{"compound": "bixbyite Sc₂O₃", "system": "Al_Sc–F_O pair, defect charge 0, C1 point symmetry", "method": "HSE06 at r²SCAN's lattice", "average Al–O bond length over 2 bonds to the defect Al [Å]": 1.910, "F–Al bond length at the defect [Å]": 1.987}